Relaxed structures from a DFT study of Ni at the coincidence interface of Rh(111) with Ta-terminated WC-type TaN(0001)

They can include metastable forms and reference structures, such as a clean host or a free molecule. Learned potentials proposed many of the starting structures, and made any amorphous part.

A periodic cell (N39NiRh95Ta52, net moment 1.5 μB), relaxed in r2SCAN with the first 42 atoms held:
187
Lattice="10.7495 0 0 -5.3747 9.3093 0 -5.3747 3.1031 24.1894" pbc="T T T"
Rh 2.995 0.157 0.047
Rh 0.379 0.377 0.047
Rh -3.879 7.311 0.047
N 0.799 2.875 20.367
N 3.673 3.554 20.371
N -4.192 4.278 20.402
N -1.276 5.026 20.371
N 1.623 5.718 20.35
N -6.252 6.426 20.367
N -3.349 7.147 20.393
N -0.427 7.853 20.367
N 2.473 8.575 20.371
N -5.403 9.31 20.393
N -2.502 10.007 20.393
N 0.404 10.711 20.402
N -7.465 11.475 20.402
Ta 0.372 4.586 21.834
Ta 3.23 5.201 21.834
Ta 1.268 7.368 21.834
Ta -3.751 8.821 21.839
Ta 5.277 3.033 21.867
Ta -2.529 3.896 21.867
Ta -4.65 5.93 21.858
Ta -1.665 6.715 21.858
Ta -6.618 8.068 21.858
Ta -0.798 9.489 21.858
Ta -8.628 10.225 21.867
Ta -5.806 11.045 21.858
Ta -2.97 11.681 21.858
Rh 0.361 3.271 24.041
Rh 3.103 3.512 24.026
Rh -1.027 5.54 24.026
Rh 1.623 5.718 23.971
Rh -6.376 5.848 24.041
Rh 0.135 8.035 24.041
Rh -7.955 8.103 24.026
Rh -5.049 8.054 24.039
Rh -2.438 8.081 24.039
Rh -3.767 10.329 24.039
Rh -3.614 5.725 24.094
Rh -6.501 10.251 24.094
Rh -1.139 10.488 24.094
Rh 5.682 1.816 2.14
Rh 8.352 1.875 2.14
Rh 4.307 4.123 2.134
Rh -1.098 4.194 2.135
Rh 1.636 4.166 2.122
Rh 6.966 4.157 2.141
Rh 0.274 6.486 2.122
Rh 2.964 6.505 2.123
Rh 1.667 8.839 2.133
Rh 3.003 1.797 2.17
Rh 0.29 1.897 2.178
Rh -2.462 6.487 2.17
Rh 5.601 6.473 2.178
Rh -3.75 8.823 2.247
Rh -1.017 8.786 2.179
Rh 4.333 8.874 2.17
Rh -1.056 1.081 4.349
Rh 4.321 1.05 4.348
Rh 7.012 1.057 4.326
Rh -2.406 3.408 4.327
Rh 0.286 3.415 4.34
Rh 2.96 3.391 4.34
Rh 5.642 3.384 4.327
Rh -3.768 5.718 4.348
Rh -1.058 5.727 4.341
Rh 1.624 5.719 4.324
Rh 4.289 5.711 4.34
Rh 0.298 8.031 4.339
Rh 2.972 8.04 4.34
Rh 1.626 1.074 4.378
Rh -5.103 8.044 4.379
Rh -2.4 8.04 4.379
Rh -1.067 2.61 6.516
Rh 1.605 2.628 6.547
Rh 4.293 2.629 6.514
Rh 6.998 2.616 6.491
Rh 5.661 4.945 6.517
Rh -2.388 4.953 6.513
Rh -1.046 7.281 6.546
Rh 4.308 7.25 6.546
Rh 0.276 9.604 6.517
Rh 2.964 9.576 6.514
Rh 0.287 4.949 6.552
Rh 2.958 4.948 6.552
Rh -3.742 7.278 6.55
Rh 1.623 7.263 6.552
Rh -5.095 9.586 6.551
Rh -2.419 9.604 6.55
Rh 0.261 1.786 8.735
Rh 2.917 1.841 8.714
Rh 8.328 1.784 8.66
Rh 5.61 1.881 8.659
Rh -1.038 4.139 8.713
Rh -3.696 4.186 8.66
Rh 4.323 4.206 8.713
Rh -5.039 6.507 8.734
Rh -2.384 6.538 8.714
Ni -3.752 8.823 8.716
Rh 1.584 8.816 8.714
Rh 4.335 8.782 8.714
Rh -1.104 8.865 8.734
Rh 1.626 4.162 8.768
Rh 0.271 6.496 8.768
Rh 2.97 6.504 8.768
Rh -2.36 3.281 10.823
Rh 5.73 3.49 10.825
Rh 1.503 10.393 10.823
Rh 0.359 3.308 11.029
Rh 3.066 3.528 11.031
Rh -0.995 5.568 11.031
Rh -3.605 5.694 10.964
Rh 4.343 5.832 11.028
Rh -5.06 8.036 10.989
Rh 0.167 8.023 11.029
Rh -2.416 8.084 10.989
Rh 2.8 8.066 11.031
Rh -6.536 10.263 10.964
Rh -3.777 10.35 10.991
Rh -1.111 10.515 10.965
Rh 1.624 5.72 11.115
Ta -0.435 1.732 13.203
Ta 2.396 2.365 13.2
Ta 5.281 3.033 13.196
Ta -2.532 3.895 13.195
Ta 0.365 4.588 13.243
Ta 3.232 5.194 13.243
Ta -4.644 5.929 13.203
Ta -1.669 6.727 13.199
Ta 1.274 7.374 13.243
Ta -6.607 8.065 13.2
Ta -3.752 8.822 13.196
Ta -0.803 9.495 13.204
Ta 2.12 10.228 13.195
N -2.087 2.163 14.664
N 0.799 2.874 14.697
N 3.674 3.552 14.695
N -4.191 4.283 14.665
N -1.278 5.026 14.694
N 1.623 5.719 14.72
N 4.5 6.426 14.697
N -3.348 7.15 14.662
N -0.427 7.855 14.697
N 2.474 8.577 14.695
N -5.4 9.308 14.662
N -2.505 10.007 14.662
N 0.4 10.71 14.664
Ta 2.452 2.37 16.092
Ta 5.343 3.083 16.088
Ta -2.519 3.814 16.088
Ta 0.379 4.529 16.105
Ta 3.276 5.235 16.105
Ta -4.587 5.954 16.09
Ta -1.69 6.675 16.092
Ta 1.216 7.391 16.105
Ta -6.641 8.11 16.092
Ta -3.751 8.821 16.083
Ta -0.85 9.532 16.09
Ta 2.045 10.258 16.088
Ta -5.817 10.979 16.09
N 0.797 2.853 17.532
N 3.694 3.558 17.532
N -4.171 4.282 17.532
N -1.283 5.005 17.532
N 1.623 5.718 17.535
N -6.231 6.435 17.532
N -3.344 7.15 17.529
N -0.445 7.867 17.532
N 2.459 8.592 17.532
N -5.402 9.305 17.529
N -2.508 10.01 17.529
N 0.39 10.728 17.532
N -7.473 11.454 17.532
Ta 5.344 3.083 18.976
Ta -2.519 3.814 18.976
Ta 0.379 4.529 18.963
Ta 3.275 5.235 18.963
Ta -4.587 5.954 18.971
Ta -1.691 6.674 18.969
Ta 1.216 7.391 18.963
Ta -6.641 8.11 18.969
Ta -3.752 8.821 18.969
Ta -0.85 9.532 18.971
Ta -8.704 10.258 18.976
Ta -5.817 10.979 18.971
Ta -2.922 11.679 18.969

A periodic cell (N39NiRh95Ta52, net moment 1.5 μB), relaxed in r2SCAN with the first 42 atoms held:
187
Lattice="10.7495 0 0 -5.3747 9.3093 0 -5.3747 3.1031 24.1894" pbc="T T T"
Rh 2.995 0.157 0.047
Rh 0.379 0.377 0.047
Rh -3.879 7.311 0.047
N 0.799 2.875 20.367
N 3.673 3.554 20.371
N -4.192 4.278 20.402
N -1.276 5.026 20.371
N 1.623 5.718 20.35
N -6.252 6.426 20.367
N -3.349 7.147 20.393
N -0.427 7.853 20.367
N 2.473 8.575 20.371
N -5.403 9.31 20.393
N -2.502 10.007 20.393
N 0.404 10.711 20.402
N -7.465 11.475 20.402
Ta 0.372 4.586 21.834
Ta 3.23 5.201 21.834
Ta 1.268 7.368 21.834
Ta -3.751 8.821 21.839
Ta 5.277 3.033 21.867
Ta -2.529 3.896 21.867
Ta -4.65 5.93 21.858
Ta -1.665 6.715 21.858
Ta -6.618 8.068 21.858
Ta -0.798 9.489 21.858
Ta -8.628 10.225 21.867
Ta -5.806 11.045 21.858
Ta -2.97 11.681 21.858
Rh 0.361 3.271 24.041
Rh 3.103 3.512 24.026
Rh -1.027 5.54 24.026
Rh 1.623 5.718 23.971
Rh -6.376 5.848 24.041
Rh 0.135 8.035 24.041
Rh -7.955 8.103 24.026
Rh -5.049 8.054 24.039
Rh -2.438 8.081 24.039
Rh -3.767 10.329 24.039
Rh -3.614 5.725 24.094
Rh -6.501 10.251 24.094
Rh -1.139 10.488 24.094
Rh 5.688 1.819 2.134
Rh 8.352 1.877 2.14
Rh 4.311 4.125 2.134
Rh -1.094 4.197 2.14
Rh 1.64 4.168 2.122
Rh 6.969 4.156 2.135
Rh 0.278 6.487 2.122
Rh 2.968 6.507 2.123
Rh 1.67 8.841 2.133
Rh 3.009 1.798 2.169
Rh 0.296 1.895 2.184
Rh -2.459 6.488 2.171
Rh 5.606 6.475 2.18
Rh -3.746 8.823 2.245
Rh -1.014 8.789 2.181
Rh 4.336 8.875 2.17
Rh -1.051 1.083 4.349
Rh 4.329 1.053 4.348
Rh 7.017 1.061 4.326
Rh -2.401 3.411 4.328
Rh 0.292 3.419 4.339
Rh 2.967 3.394 4.339
Rh 5.648 3.386 4.328
Rh -3.761 5.721 4.35
Rh -1.052 5.731 4.342
Rh 1.63 5.722 4.324
Rh 4.295 5.714 4.34
Rh 0.305 8.035 4.338
Rh 2.977 8.043 4.339
Rh 1.634 1.079 4.378
Rh -5.098 8.046 4.379
Rh -2.39 8.043 4.379
Rh -1.058 2.615 6.517
Rh 1.614 2.631 6.546
Rh 4.3 2.633 6.517
Rh 7.005 2.617 6.488
Rh 5.668 4.947 6.518
Rh -2.375 4.957 6.514
Rh 0.296 4.953 6.548
Rh -3.728 7.275 6.545
Rh 1.629 7.268 6.55
Rh 4.314 7.253 6.546
Rh -5.091 9.594 6.541
Rh 0.278 9.603 6.524
Rh 2.967 9.581 6.513
Rh 2.966 4.951 6.552
Rh -1.033 7.293 6.553
Rh -2.391 9.609 6.554
Rh 0.266 1.798 8.735
Rh 8.33 1.791 8.658
Rh 2.948 1.854 8.719
Rh 5.614 1.873 8.659
Rh -1.025 4.148 8.709
Rh -3.685 4.188 8.66
Rh 4.333 4.209 8.717
Rh -5.029 6.502 8.738
Rh -2.353 6.537 8.715
Rh -3.723 8.827 8.723
Rh 1.57 8.818 8.712
Rh 4.323 8.788 8.715
Ni -1.077 8.875 8.729
Rh 1.638 4.167 8.767
Rh 0.281 6.504 8.761
Rh 2.975 6.51 8.767
Rh -2.349 3.297 10.818
Rh 5.745 3.502 10.831
Rh 1.518 10.406 10.819
Rh 0.362 3.323 11.019
Rh 3.076 3.531 11.041
Rh -0.982 5.598 11.021
Rh -3.592 5.71 10.97
Rh 4.351 5.832 11.021
Rh -5.049 8.031 11.017
Rh -2.38 8.121 11.01
Rh 0.184 8.054 10.991
Rh 2.816 8.072 11.025
Rh -6.528 10.274 10.96
Rh -3.777 10.366 11.012
Rh -1.094 10.525 10.96
Rh 1.635 5.726 11.116
Ta -0.437 1.729 13.202
Ta 2.402 2.367 13.208
Ta 5.273 3.03 13.196
Ta -2.539 3.884 13.195
Ta 0.364 4.583 13.241
Ta 3.229 5.197 13.243
Ta -4.649 5.922 13.203
Ta -1.679 6.706 13.205
Ta 1.261 7.374 13.231
Ta 4.13 8.069 13.205
Ta -3.753 8.814 13.201
Ta -0.808 9.489 13.199
Ta 2.113 10.226 13.195
N -2.091 2.16 14.664
N 0.797 2.872 14.697
N 3.671 3.553 14.697
N -4.196 4.279 14.666
N -1.281 5.021 14.694
N 1.619 5.719 14.717
N 4.496 6.426 14.697
N -3.353 7.145 14.663
N -0.434 7.851 14.693
N 2.468 8.573 14.693
N -5.404 9.308 14.663
N -2.506 10.004 14.664
N 0.394 10.706 14.663
Ta 2.45 2.369 16.094
Ta 5.34 3.082 16.089
Ta -2.522 3.811 16.088
Ta 0.376 4.527 16.105
Ta 3.272 5.234 16.105
Ta -4.59 5.952 16.091
Ta -1.694 6.672 16.092
Ta 1.212 7.389 16.102
Ta -6.644 8.108 16.093
Ta -3.754 8.819 16.084
Ta -0.854 9.529 16.089
Ta 2.041 10.255 16.087
Ta -5.82 10.977 16.091
N 0.795 2.852 17.532
N 3.692 3.557 17.533
N -4.173 4.281 17.532
N -1.284 5.004 17.532
N 1.621 5.718 17.534
N -6.233 6.434 17.532
N -3.346 7.149 17.529
N -0.447 7.865 17.531
N 2.456 8.59 17.532
N -5.404 9.303 17.529
N -2.51 10.008 17.529
N 0.387 10.726 17.531
N -7.475 11.453 17.532
Ta 5.343 3.082 18.977
Ta -2.52 3.813 18.976
Ta 0.378 4.528 18.963
Ta 3.274 5.234 18.963
Ta -4.588 5.953 18.971
Ta -1.692 6.674 18.969
Ta 1.214 7.39 18.962
Ta -6.642 8.11 18.969
Ta -3.753 8.821 18.97
Ta -0.851 9.531 18.971
Ta -8.706 10.257 18.976
Ta -5.818 10.978 18.971
Ta -2.924 11.679 18.97

A periodic cell (N39NiRh95Ta52), relaxed in r2SCAN with the first 42 atoms held:
187
Lattice="10.7495 0 0 -5.3747 9.3093 0 -5.3747 3.1031 24.1894" pbc="T T T"
Rh 2.995 0.157 0.047
Rh 0.379 0.377 0.047
Rh -3.879 7.311 0.047
N 0.799 2.875 20.367
N 3.673 3.554 20.371
N -4.192 4.278 20.402
N -1.276 5.026 20.371
N 1.623 5.718 20.35
N -6.252 6.426 20.367
N -3.349 7.147 20.393
N -0.427 7.853 20.367
N 2.473 8.575 20.371
N -5.403 9.31 20.393
N -2.502 10.007 20.393
N 0.404 10.711 20.402
N -7.465 11.475 20.402
Ta 0.372 4.586 21.834
Ta 3.23 5.201 21.834
Ta 1.268 7.368 21.834
Ta -3.751 8.821 21.839
Ta 5.277 3.033 21.867
Ta -2.529 3.896 21.867
Ta -4.65 5.93 21.858
Ta -1.665 6.715 21.858
Ta -6.618 8.068 21.858
Ta -0.798 9.489 21.858
Ta -8.628 10.225 21.867
Ta -5.806 11.045 21.858
Ta -2.97 11.681 21.858
Rh 0.361 3.271 24.041
Rh 3.103 3.512 24.026
Rh -1.027 5.54 24.026
Rh 1.623 5.718 23.971
Rh -6.376 5.848 24.041
Rh 0.135 8.035 24.041
Rh -7.955 8.103 24.026
Rh -5.049 8.054 24.039
Rh -2.438 8.081 24.039
Rh -3.767 10.329 24.039
Rh -3.614 5.725 24.094
Rh -6.501 10.251 24.094
Rh -1.139 10.488 24.094
Rh 5.68 1.81 2.134
Rh 8.345 1.87 2.136
Rh 4.303 4.116 2.134
Rh 6.963 4.147 2.136
Rh -1.102 4.186 2.138
Rh 1.63 4.159 2.125
Rh 0.27 6.478 2.123
Rh 2.96 6.498 2.125
Rh 1.662 8.832 2.135
Rh 2.999 1.79 2.172
Rh 0.284 1.89 2.182
Rh -2.465 6.479 2.172
Rh 5.599 6.467 2.179
Rh -3.754 8.816 2.246
Rh -1.022 8.779 2.179
Rh 4.329 8.869 2.171
Rh 4.315 1.04 4.349
Rh 7.005 1.046 4.326
Rh -2.415 3.394 4.332
Rh 0.276 3.403 4.347
Rh 2.952 3.381 4.34
Rh 5.635 3.372 4.326
Rh -3.774 5.706 4.349
Rh -1.066 5.716 4.345
Rh 1.616 5.708 4.326
Rh 4.281 5.7 4.339
Rh 0.292 8.021 4.338
Rh 2.963 8.029 4.341
Rh -1.066 1.069 4.351
Rh 1.619 1.065 4.38
Rh -5.113 8.032 4.378
Rh -2.405 8.028 4.378
Rh -1.079 2.593 6.525
Rh 4.283 2.618 6.516
Rh 6.986 2.598 6.493
Rh -2.394 4.933 6.517
Rh 5.65 4.929 6.515
Rh 4.296 7.234 6.545
Rh -3.749 7.254 6.54
Rh -1.051 7.266 6.547
Rh -5.114 9.576 6.544
Rh -2.418 9.597 6.543
Rh 0.269 9.589 6.519
Rh 2.949 9.559 6.521
Rh 1.597 2.614 6.552
Rh 0.276 4.931 6.555
Rh 2.945 4.934 6.55
Rh 1.612 7.247 6.554
Rh 0.244 1.774 8.745
Rh 2.932 1.841 8.733
Rh 8.301 1.76 8.678
Rh 5.594 1.867 8.669
Rh -1.055 4.108 8.725
Rh 4.308 4.192 8.707
Rh 7.041 4.16 8.66
Rh -2.384 6.497 8.719
Rh 5.696 6.479 8.733
Rh -3.759 8.807 8.723
Rh -1.1 8.849 8.741
Rh 1.567 8.797 8.728
Rh 4.301 8.766 8.719
Rh 1.614 4.141 8.769
Rh 0.26 6.465 8.764
Rh 2.955 6.486 8.771
Rh -2.403 3.242 10.844
Rh 5.698 3.465 10.808
Rh 1.389 10.348 10.879
Ni -1.143 10.487 10.89
Rh 0.338 3.288 11.025
Rh 3.055 3.477 11.028
Rh -1.018 5.537 11.039
Rh -3.622 5.665 10.965
Rh 4.337 5.795 11.015
Rh -5.067 8.009 11.017
Rh 0.142 7.982 11.027
Rh 2.785 8.044 11.033
Rh -2.414 8.079 10.998
Rh -6.556 10.238 10.977
Rh -3.762 10.348 11.024
Rh 1.612 5.695 11.12
Ta -0.433 1.733 13.205
Ta 2.414 2.374 13.207
Ta 5.293 3.031 13.184
Ta -2.517 3.905 13.202
Ta 0.369 4.586 13.245
Ta 3.236 5.202 13.24
Ta -4.642 5.938 13.204
Ta -1.658 6.734 13.202
Ta 1.272 7.38 13.243
Ta -6.613 8.08 13.206
Ta -3.741 8.825 13.205
Ta -0.79 9.514 13.165
Ta 2.124 10.245 13.207
N -2.079 2.173 14.67
N 0.805 2.877 14.699
N 3.68 3.559 14.691
N -4.184 4.289 14.663
N -1.271 5.033 14.698
N 1.626 5.725 14.719
N 4.502 6.433 14.696
N -3.343 7.156 14.663
N -0.423 7.871 14.683
N 2.475 8.586 14.696
N -5.398 9.315 14.664
N -2.5 10.01 14.661
N 0.411 10.717 14.66
Ta 2.457 2.375 16.093
Ta 5.348 3.089 16.085
Ta -2.514 3.821 16.09
Ta 0.383 4.535 16.106
Ta 3.279 5.24 16.104
Ta -4.583 5.959 16.09
Ta -1.686 6.682 16.091
Ta 1.218 7.398 16.104
Ta -6.639 8.115 16.093
Ta -3.747 8.826 16.084
Ta -0.847 9.539 16.079
Ta 2.049 10.264 16.091
Ta -5.812 10.984 16.093
N 0.8 2.856 17.533
N 3.697 3.562 17.531
N -4.169 4.286 17.531
N -1.279 5.01 17.533
N 1.626 5.723 17.534
N -6.229 6.439 17.532
N -3.341 7.154 17.529
N -0.443 7.873 17.529
N 2.461 8.595 17.533
N -5.4 9.308 17.53
N -2.503 10.013 17.528
N 0.39 10.731 17.529
N -7.47 11.458 17.534
Ta 5.345 3.085 18.975
Ta -2.518 3.816 18.977
Ta 0.38 4.531 18.963
Ta 3.277 5.237 18.963
Ta -4.586 5.955 18.971
Ta -1.689 6.677 18.969
Ta 1.217 7.393 18.962
Ta -6.64 8.112 18.97
Ta -3.75 8.823 18.97
Ta -0.849 9.534 18.969
Ta -8.703 10.26 18.977
Ta -5.816 10.98 18.972
Ta -2.921 11.681 18.969

A slab (N39NiRh96Ta52, net moment 5.5 μB), relaxed in r2SCAN with the first 42 atoms held:
188
Lattice="10.7495 0 0 -5.3747 9.3093 0 0 0 34.85" pbc="T T F"
N 0.803 2.876 13.643
N 3.677 3.555 13.647
N -1.272 5.027 13.647
N 1.627 5.719 13.626
N 4.501 6.427 13.643
N -0.423 7.855 13.643
N 2.477 8.576 13.647
N 10.725 0.002 13.669
N 2.876 0.699 13.669
N 5.783 1.403 13.678
N 8.663 2.167 13.678
N 6.561 4.279 13.678
N -3.345 7.148 13.669
Ta 4.581 0.181 15.133
Ta 7.5 0.917 15.143
Ta -0.427 1.738 15.133
Ta 2.408 2.373 15.134
Ta 5.281 3.034 15.143
Ta 8.224 3.897 15.143
Ta 0.376 4.587 15.11
Ta 3.234 5.202 15.11
Ta 6.103 5.931 15.133
Ta -1.661 6.716 15.134
Ta 1.272 7.369 15.11
Ta 4.135 8.069 15.134
Ta -3.747 8.822 15.115
Rh 1.627 5.719 17.247
Rh 1.612 1.021 17.314
Rh 0.365 3.272 17.317
Rh 3.107 3.513 17.302
Rh -1.023 5.542 17.302
Rh 4.377 5.85 17.317
Rh 0.139 8.036 17.317
Rh -2.434 8.082 17.314
Rh 2.798 8.104 17.302
Rh 5.704 8.055 17.314
Rh 9.627 0.943 17.37
Rh 4.24 1.18 17.37
Rh 7.139 5.726 17.37
Rh 6.875 1.106 17.512
Rh 8.373 3.261 17.512
Rh 5.757 3.482 17.512
Ni 3.696 3.569 4.731
Ta 4.521 0.229 6.499
Ta 7.418 0.945 6.507
Ta -0.443 1.66 6.507
Ta 2.44 2.362 6.489
Ta 5.369 3.087 6.491
Ta 8.247 3.812 6.507
Ta 0.386 4.526 6.495
Ta 3.275 5.261 6.487
Ta 6.176 5.958 6.499
Ta -1.681 6.674 6.503
Ta 1.208 7.395 6.503
Ta 4.108 8.109 6.505
Ta -3.749 8.816 6.507
N 2.866 0.694 7.972
N 5.768 1.414 7.974
N 8.657 2.139 7.973
N 0.79 2.853 7.97
N 3.695 3.569 7.954
N 6.599 4.291 7.973
N -1.263 5.004 7.964
N 1.617 5.727 7.966
N 4.526 6.445 7.97
N -3.338 7.147 7.965
N -0.444 7.872 7.963
N 2.455 8.586 7.97
N 5.348 9.3 7.972
Ta 4.521 0.229 9.369
Ta 7.416 0.947 9.374
Ta -0.439 1.663 9.372
Ta 2.455 2.376 9.365
Ta 5.348 3.092 9.369
Ta 8.242 3.811 9.373
Ta 0.387 4.527 9.362
Ta 3.281 5.241 9.361
Ta 6.174 5.957 9.369
Ta -1.682 6.675 9.367
Ta 1.214 7.392 9.364
Ta 4.109 8.107 9.37
Ta -3.748 8.822 9.372
N 2.87 0.704 10.811
N 5.765 1.421 10.813
N 8.656 2.143 10.814
N 0.801 2.856 10.805
N 3.696 3.566 10.801
N 6.585 4.285 10.813
N -1.271 5.005 10.805
N 1.627 5.719 10.796
N 4.521 6.435 10.805
N -3.337 7.15 10.81
N -0.441 7.868 10.804
N 2.458 8.588 10.807
N 5.349 9.303 10.812
Ta 4.528 0.224 12.25
Ta 2.456 2.373 12.245
Ta 0.384 4.53 12.235
Ta 3.279 5.237 12.234
Ta 6.167 5.955 12.25
Ta -1.685 6.675 12.246
Ta 1.219 7.391 12.236
Ta 4.111 8.11 12.247
Ta 7.423 0.948 12.257
Ta -0.438 1.67 12.251
Ta 5.347 3.086 12.254
Ta 8.236 3.815 12.256
Ta -3.748 8.822 12.251
Rh 0.277 0.277 19.592
Rh 2.966 0.302 19.591
Rh 5.604 0.266 19.64
Rh 8.291 0.278 19.634
Rh -1.01 2.58 19.64
Rh 1.669 2.636 19.6
Rh 4.334 2.671 19.633
Rh -2.364 4.901 19.634
Rh 0.315 4.92 19.601
Rh 2.977 4.982 19.601
Rh 5.668 5.005 19.64
Rh -1.061 7.226 19.601
Rh -3.731 7.27 19.592
Rh 1.593 7.257 19.601
Rh 4.278 7.297 19.6
Rh 7.003 2.617 19.703
Rh 0.304 1.827 21.802
Rh 2.98 1.844 21.803
Rh 5.649 1.843 21.83
Rh 8.351 1.83 21.829
Rh -1.04 4.148 21.812
Rh 1.645 4.165 21.799
Rh 4.326 4.193 21.812
Rh 7.012 4.176 21.83
Rh -2.402 6.488 21.803
Rh 0.275 6.484 21.799
Rh 2.967 6.51 21.799
Rh 5.663 6.518 21.802
Rh -3.746 8.823 21.792
Rh -1.08 8.814 21.802
Rh 1.603 8.818 21.812
Rh 4.31 8.826 21.802
Rh 1.635 1.064 24.012
Rh 4.314 1.058 24.011
Rh 7.004 1.061 24.013
Rh 9.702 1.064 24.01
Rh 0.296 3.392 24.007
Rh 2.977 3.394 24.005
Rh 5.66 3.396 24.013
Rh 8.355 3.393 24.013
Rh -1.056 5.717 24.005
Rh 1.631 5.72 23.997
Rh 4.315 5.727 24.007
Rh 7.003 5.728 24.011
Rh -2.403 8.044 24.012
Rh 0.283 8.04 24.007
Rh 2.972 8.048 24.005
Rh 5.662 8.051 24.012
Rh 0.287 0.29 26.194
Rh 2.972 0.288 26.194
Rh 5.659 0.288 26.188
Rh 8.349 0.289 26.187
Rh -1.056 2.617 26.187
Rh 1.632 2.616 26.19
Rh 4.316 2.615 26.187
Rh 7.004 2.617 26.187
Rh -2.403 4.946 26.187
Rh 0.286 4.943 26.187
Rh 2.973 4.945 26.186
Rh 5.659 4.946 26.188
Rh -3.747 7.273 26.194
Rh -1.061 7.27 26.19
Rh 1.628 7.271 26.187
Rh 4.316 7.274 26.189
Rh 0.291 1.843 28.344
Rh 2.98 1.84 28.345
Rh 5.665 1.839 28.341
Rh 8.353 1.842 28.342
Rh -1.054 4.168 28.341
Rh 1.636 4.168 28.34
Rh 4.322 4.169 28.341
Rh 7.007 4.169 28.342
Rh -2.4 6.494 28.345
Rh 0.289 6.494 28.34
Rh 2.976 6.497 28.34
Rh 5.662 6.496 28.345
Rh -3.742 8.823 28.349
Rh -1.053 8.821 28.345
Rh 1.633 8.823 28.341
Rh 4.32 8.825 28.345
